{"compound": "In-Ga-Zn oxide (amorphous, 4:1:1 metal atomic ratio)", "system": "O atom (bonded to 3 In at 2.07 to 2.23 Å), defect-free, quenched sample 6", "method": "HSE06 on r2SCAN geometries", "remark": "such values missed their lab check; a learned potential made the glass", "¹⁷O NMR quadrupolar coupling parameter C_Q [MHz]": 4.33}
{"compound": "amorphous Ga2O3", "system": "O atom (bonded to 3 Ga; 1.98 Å from the defect) at interstitial H (charge -1; as a hydroxyl; nearest metals Ga at 2.3 Å, Ga at 2.5 Å, Ga at 2.7 Å, Ga at 2.8 Å and Ga at 3.0 Å)", "method": "HSE06 on r2SCAN geometries", "remark": "such values missed their lab check; a learned potential made the glass; metals trap two of the electrons; includes a lasting rearrangement of the glass", "¹⁷O NMR quadrupolar coupling parameter C_Q [MHz]": 3.93}
{"compound": "In-Ga-Zn oxide (amorphous, 2:3:1 metal atomic ratio)", "system": "O atom (bonded to 1 Ga and 2 Zn; to 1 Ga and 3 Zn without the defect; 3.34 Å from the defect) at an O vacancy (charge +2; the missing O was bonded to 1 In and 2 Ga; nearest metals Ga at 2.4 Å, In at 2.5 Å, Ga at 3.4 Å, In at 3.4 Å and Ga at 3.4 Å)", "method": "HSE06 on r2SCAN geometries", "remark": "such values missed their lab check; a learned potential made the glass; includes a lasting rearrangement of the glass", "¹⁷O NMR quadrupolar coupling parameter C_Q [MHz]": 5.28}
{"compound": "non-crystalline In-Zn oxide of metal composition In:Zn = 1:2", "system": "O atom (bonded to 1 In and 3 Zn; 2.50 Å from the defect) at interstitial H (charge -1; as a hydroxyl; nearest metals Zn at 2.5 Å, In at 2.8 Å, Zn at 2.9 Å, Zn at 3.1 Å and In at 3.1 Å)", "method": "LAK on r2SCAN geometries", "remark": "such values missed their lab check; a learned potential made the glass; it may ionize in a larger cell; metals trap two of the electrons, and in HSE06 such forms are almost never as stable as charge +1", "¹⁷O NMR quadrupolar coupling parameter C_Q [MHz]": 4.23}
{"compound": "amorphous In-Ga-Zn oxide (In:Ga:Zn = 2:1:3)", "system": "O atom (neighbours Ga at 1.85 Å (which has 4 O), Zn at 2.08 Å (4 O), Zn at 2.15 Å (4 O), In at 2.17 Å (6 O); 2.29 Å from the defect) at an O vacancy holding one H (charge +1; as H on metal; the missing O was bonded to 1 Ga and 2 Zn; nearest metals Ga at 1.8 Å, Zn at 1.9 Å, Zn at 2.1 Å, Zn at 2.9 Å and Ga at 3.3 Å)", "method": "r²SCAN", "remark": "such values missed their lab check; a learned potential made the glass; the sign means little, as η is near 1", "¹⁷O NMR quadrupolar coupling parameter C_Q [MHz]": 2.97, "asymmetry ηQ of the quadrupole coupling tensor": 0.94}
{"compound": "non-crystalline In-Zn oxide of metal composition In:Zn = 1:3", "system": "O atom (bonded to 4 Zn; 2.97 Å from the defect) at an O vacancy (charge +2; the missing O was bonded to 1 In and 3 Zn; nearest metals Zn at 2.2 Å, Zn at 2.4 Å, Zn at 2.4 Å, In at 2.6 Å and Zn at 3.1 Å)", "method": "HSE06 on r2SCAN geometries", "remark": "such values missed their lab check; a learned potential made the glass; the sign means little, as η is near 1", "¹⁷O NMR quadrupolar coupling parameter C_Q [MHz]": -1.42}
{"compound": "amorphous InGaZnO4", "system": "O atom (bonded to 2 In, 1 Ga and 1 Zn; 3.26 Å from the defect) at an O vacancy with one H 2.2 Å away (charge -1; as H on metal; the missing O was bonded to 1 In, 1 Ga and 1 Zn; the metals nearest to the vacant site are In at 1.6 Å, Ga at 1.7 Å, Zn at 2.5 Å, Zn at 2.7 Å and Ga at 3.7 Å)", "method": "r²SCAN", "remark": "such values missed their lab check; a learned potential made the glass; metals trap two of the electrons, and in HSE06 such forms are almost never as stable as charge +1", "¹⁷O NMR quadrupolar coupling parameter C_Q [MHz]": 3.76, "asymmetry ηQ of the quadrupole coupling tensor": 0.68}
{"compound": "non-crystalline Ga-Zn oxide of metal composition Ga:Zn = 1:1", "system": "O atom (bonded to 2 Ga and 1 Zn; 3.27 Å from the defect) at an O vacancy (charge +2; the missing O was bonded to 2 Ga and 1 Zn; nearest metals Zn at 1.8 Å, Ga at 2.0 Å, Ga at 2.4 Å, Ga at 3.0 Å and Zn at 3.2 Å)", "method": "HSE06 on r2SCAN geometries", "remark": "such values missed their lab check; a learned potential made the glass", "¹⁷O NMR quadrupolar coupling parameter C_Q [MHz]": 6.28}
{"compound": "amorphous In-Zn oxide (In:Zn = 5:1)", "system": "O atom (bonded to 3 In; 2.82 Å from the defect) at an O vacancy (charge +2; the missing O was bonded to 4 In; nearest metals In at 2.4 Å, In at 2.4 Å, In at 2.5 Å, In at 2.6 Å and Zn at 3.7 Å)", "method": "r²SCAN", "remark": "such values missed their lab check; a learned potential made the glass", "¹⁷O NMR quadrupolar coupling parameter C_Q [MHz]": 4.26, "asymmetry ηQ of the quadrupole coupling tensor": 0.73}
{"compound": "non-crystalline Ga-Zn oxide of metal composition Ga:Zn = 1:2", "system": "O atom (bonded to 2 Ga and 1 Zn; 3.61 Å from the defect) (the lower in coupling of 2 such) at an O vacancy (charge +2; the missing O was bonded to 4 Zn; nearest metals Zn at 2.2 Å, Zn at 2.6 Å, Zn at 2.8 Å, Ga at 3.1 Å and Zn at 3.3 Å)", "method": "r²SCAN", "remark": "such values missed their lab check; a learned potential made the glass; includes a lasting rearrangement of the glass; the sign means little, as η is near 1", "¹⁷O NMR quadrupolar coupling parameter C_Q [MHz]": -4.03, "asymmetry ηQ of the quadrupole coupling tensor": 0.90}
{"compound": "In-Ga-Zn oxide (amorphous, 1:1:2 metal atomic ratio)", "system": "O atom (bonded to 3 In; 3.89 Å from the defect) at interstitial H (charge +1; as a hydroxyl; nearest metals Zn at 2.3 Å, Zn at 2.4 Å, Ga at 2.8 Å, Zn at 3.1 Å and Ga at 3.2 Å)", "method": "LAK on r2SCAN geometries", "remark": "such values missed their lab check; a learned potential made the glass", "¹⁷O NMR quadrupolar coupling parameter C_Q [MHz]": 4.16}
{"compound": "amorphous In-Ga oxide (In:Ga = 2:1)", "system": "O atom (bonded to 3 In at 2.05 to 2.11 Å), defect-free, quenched sample 3", "method": "HSE06 on r2SCAN geometries", "remark": "such values missed their lab check; a learned potential made the glass", "¹⁷O NMR quadrupolar coupling parameter C_Q [MHz]": 5.08}
{"compound": "In-Ga-Zn oxide (amorphous, 10:1:1 metal atomic ratio)", "system": "O atom (bonded to 3 In at 2.09 to 2.21 Å) (the lower in coupling of 2 such), defect-free, quenched sample 5", "method": "HSE06 on r2SCAN geometries", "remark": "such values missed their lab check; a learned potential made the glass", "¹⁷O NMR quadrupolar coupling parameter C_Q [MHz]": 3.49}
{"compound": "In-Ga-Zn oxide (amorphous, 1:4:1 metal atomic ratio)", "system": "O atom (bonded to 2 In and 1 Ga; to 2 In and 2 Ga without the defect; 2.84 Å from the defect) at interstitial H (charge -1; as H on metal; nearest metals Ga at 1.8 Å, In at 1.9 Å, Ga at 2.2 Å, Ga at 3.2 Å and Ga at 3.3 Å)", "method": "HSE06 on r2SCAN geometries", "remark": "such values missed their lab check; a learned potential made the glass; usually not the lowest form at this charge; includes a lasting rearrangement of the glass", "¹⁷O NMR quadrupolar coupling parameter C_Q [MHz]": 4.86}
{"compound": "non-crystalline In-Zn oxide of metal composition In:Zn = 1:5", "system": "O atom (bonded to 1 In and 3 Zn at 2.02 to 2.09 Å), defect-free, quenched sample 5", "method": "r²SCAN", "remark": "such values missed their lab check; a learned potential made the glass", "¹⁷O NMR quadrupolar coupling parameter C_Q [MHz]": -2.97, "asymmetry ηQ of the quadrupole coupling tensor": 0.07}
{"compound": "non-crystalline Ga-Zn oxide of metal composition Ga:Zn = 5:1", "system": "O atom (bonded to 3 Ga at 1.83 to 1.98 Å), defect-free, quenched sample 6", "method": "r²SCAN", "remark": "such values missed their lab check; a learned potential made the glass", "¹⁷O NMR quadrupolar coupling parameter C_Q [MHz]": 4.66, "asymmetry ηQ of the quadrupole coupling tensor": 0.50}
{"compound": "In-Ga-Zn oxide (amorphous, 5:1:3 metal atomic ratio)", "system": "O atom (bonded to 2 In and 2 Zn; to 2 In and 1 Zn without the defect; 2.61 Å from the defect) at interstitial H (charge -1; as H on metal; nearest metals Zn at 1.7 Å, Zn at 1.9 Å, In at 2.3 Å, Ga at 2.4 Å and Zn at 3.1 Å)", "method": "LAK on r2SCAN geometries", "remark": "such values missed their lab check; a learned potential made the glass; usually not the lowest form at this charge", "¹⁷O NMR quadrupolar coupling parameter C_Q [MHz]": 3.62}
{"compound": "non-crystalline In-Ga oxide of metal composition In:Ga = 1:5", "system": "O atom (bonded to 3 Ga; 3.72 Å from the defect) at interstitial H (charge -1; as H on metal; nearest metals Ga at 1.6 Å, Ga at 1.9 Å, Ga at 2.6 Å, Ga at 2.9 Å and Ga at 3.0 Å)", "method": "LAK on r2SCAN geometries", "remark": "such values missed their lab check; a learned potential made the glass; usually not the lowest form at this charge", "¹⁷O NMR quadrupolar coupling parameter C_Q [MHz]": 4.67}
{"compound": "amorphous In-Ga oxide (In:Ga = 3:1)", "system": "O atom (bonded to 3 In and 1 Ga at 1.97 to 2.29 Å), defect-free, quenched sample 7", "method": "HSE06 on r2SCAN geometries", "remark": "such values missed their lab check; a learned potential made the glass", "¹⁷O NMR quadrupolar coupling parameter C_Q [MHz]": 2.83}
{"compound": "amorphous In-Ga-Zn oxide (In:Ga:Zn = 3:1:1)", "system": "O atom (bonded to 1 Ga and 2 Zn at 1.81 to 1.94 Å), defect-free, quenched sample 5", "method": "HSE06 on r2SCAN geometries", "remark": "such values missed their lab check; a learned potential made the glass", "¹⁷O NMR quadrupolar coupling parameter C_Q [MHz]": 4.98}
{"compound": "non-crystalline Ga-Zn oxide of metal composition Ga:Zn = 2:1", "system": "O atom (bonded to 2 Ga and 1 Zn; 2.62 Å from the defect) at an O vacancy holding one H (charge -1; as H on metal; the missing O was bonded to 2 Ga and 2 Zn; nearest metals Ga at 1.8 Å, Zn at 2.1 Å, Zn at 2.1 Å, Ga at 2.4 Å and Ga at 3.3 Å)", "method": "LAK on r2SCAN geometries", "remark": "such values missed their lab check; a learned potential made the glass; metals trap two of the electrons; includes a lasting rearrangement of the glass", "¹⁷O NMR quadrupolar coupling parameter C_Q [MHz]": 4.59}
{"compound": "In-Ga-Zn oxide (amorphous, 5:1:6 metal atomic ratio)", "system": "O atom (bonded to 1 Ga and 2 Zn; 3.53 Å from the defect) at interstitial H (charge -1; as a hydroxyl; nearest metals Zn at 2.3 Å, In at 2.5 Å, Ga at 2.8 Å, In at 3.0 Å and Zn at 3.2 Å)", "method": "HSE06 on r2SCAN geometries", "remark": "such values missed their lab check; a learned potential made the glass; it may ionize in a larger cell; metals trap two of the electrons, and in HSE06 such forms are almost never as stable as charge +1; includes a lasting rearrangement of the glass", "¹⁷O NMR quadrupolar coupling parameter C_Q [MHz]": -2.43}
{"compound": "amorphous In-Ga-Zn oxide (In:Ga:Zn = 3:2:1)", "system": "O atom (bonded to 3 In at 2.06 to 2.12 Å), defect-free, quenched sample 6", "method": "r²SCAN", "remark": "such values missed their lab check; a learned potential made the glass", "¹⁷O NMR quadrupolar coupling parameter C_Q [MHz]": 4.22, "asymmetry ηQ of the quadrupole coupling tensor": 0.49}
{"compound": "non-crystalline Ga-Zn oxide of metal composition Ga:Zn = 1:5", "system": "O atom (bonded to 1 Ga and 3 Zn; 2.76 Å from the defect) at an O vacancy with one H 2.8 Å away (charge -1; as H on metal; the missing O was bonded to 1 Ga and 2 Zn; the metals nearest to the vacant site are Zn at 1.5 Å, Ga at 1.6 Å, Zn at 1.9 Å, Zn at 3.2 Å and Zn at 3.5 Å)", "method": "HSE06 on r2SCAN geometries", "remark": "such values missed their lab check; a learned potential made the glass; metals trap two of the electrons, and in HSE06 such forms are almost never as stable as charge +1", "¹⁷O NMR quadrupolar coupling parameter C_Q [MHz]": -4.88}
{"compound": "amorphous In-Ga-Zn oxide (In:Ga:Zn = 1:2:1)", "system": "O atom (bonded to 2 In and 2 Ga; 3.10 Å from the defect) at interstitial H (charge +1; as a hydroxyl; nearest metals Ga at 2.3 Å, In at 2.6 Å, Ga at 2.8 Å, Ga at 2.8 Å and Ga at 2.9 Å)", "method": "HSE06 on r2SCAN geometries", "remark": "such values missed their lab check; a learned potential made the glass; the sign means little, as η is near 1", "¹⁷O NMR quadrupolar coupling parameter C_Q [MHz]": -3.57}
{"compound": "amorphous In-Ga-Zn oxide (In:Ga:Zn = 1:1:4)", "system": "O atom (bonded to 1 In and 3 Zn; 3.97 Å from the defect) at an O vacancy with one H 3.8 Å away (charge -1; as H on metal; the missing O was bonded to 1 In, 1 Ga and 2 Zn; the metals nearest to the vacant site are Zn at 1.6 Å, In at 1.6 Å, Zn at 2.1 Å, Zn at 2.4 Å and Ga at 2.9 Å)", "method": "HSE06 on r2SCAN geometries", "remark": "such values missed their lab check; a learned potential made the glass; it may ionize in a larger cell; metals trap two of the electrons, and in HSE06 such forms are almost never as stable as charge +1", "¹⁷O NMR quadrupolar coupling parameter C_Q [MHz]": 1.95}
{"compound": "amorphous In-Ga-Zn oxide (In:Ga:Zn = 3:1:2)", "system": "O atom (bonded to 1 Ga and 3 Zn; 3.60 Å from the defect) at an O vacancy with one H 2.8 Å away (charge -1; as H on metal; the missing O was bonded to 2 In, 1 Ga and 1 Zn; the metals nearest to the vacant site are In at 1.5 Å, In at 2.1 Å, Zn at 2.2 Å, Ga at 2.2 Å and Ga at 3.4 Å)", "method": "r²SCAN", "remark": "such values missed their lab check; a learned potential made the glass; metals trap two of the electrons, and in HSE06 such forms are almost never as stable as charge +1", "¹⁷O NMR quadrupolar coupling parameter C_Q [MHz]": -3.06, "asymmetry ηQ of the quadrupole coupling tensor": 0.44}
{"compound": "amorphous In-Ga-Zn oxide (In:Ga:Zn = 1:3:2)", "system": "O atom (bonded to 1 Ga and 3 Zn; 2.69 Å from the defect) at interstitial H (charge -1; as a hydroxyl; nearest metals Ga at 2.5 Å, Zn at 2.5 Å, Zn at 2.6 Å, Ga at 2.7 Å and In at 2.9 Å)", "method": "LAK on r2SCAN geometries", "remark": "such values missed their lab check; a learned potential made the glass; metals trap two of the electrons, and in HSE06 such forms are almost never as stable as charge +1; includes a lasting rearrangement of the glass", "¹⁷O NMR quadrupolar coupling parameter C_Q [MHz]": 2.79}
{"compound": "amorphous In-Ga oxide (In:Ga = 1:2)", "system": "O atom (bonded to 1 In and 2 Ga; 2.21 Å from the defect) at interstitial H (charge +1; as a hydroxyl; nearest metals Ga at 2.3 Å, Ga at 2.4 Å, In at 2.8 Å, Ga at 3.0 Å and Ga at 3.0 Å)", "method": "r²SCAN", "remark": "such values missed their lab check; a learned potential made the glass", "¹⁷O NMR quadrupolar coupling parameter C_Q [MHz]": 4.76, "asymmetry ηQ of the quadrupole coupling tensor": 0.80}
{"compound": "amorphous In-Ga-Zn oxide (In:Ga:Zn = 1:3:6)", "system": "O atom (bonded to 4 Zn; 3.09 Å from the defect) at interstitial H (charge +1; as a hydroxyl; nearest metals Zn at 2.4 Å, Zn at 2.4 Å, Zn at 2.5 Å, Ga at 2.6 Å and Zn at 2.6 Å)", "method": "HSE06 on r2SCAN geometries", "remark": "such values missed their lab check; a learned potential made the glass", "¹⁷O NMR quadrupolar coupling parameter C_Q [MHz]": 2.16}
{"compound": "non-crystalline In-Ga oxide of metal composition In:Ga = 1:1", "system": "O atom (bonded to 2 In and 1 Ga at 1.83 to 2.12 Å), defect-free, quenched sample 6", "method": "HSE06 on r2SCAN geometries", "remark": "such values missed their lab check; a learned potential made the glass", "¹⁷O NMR quadrupolar coupling parameter C_Q [MHz]": -2.22}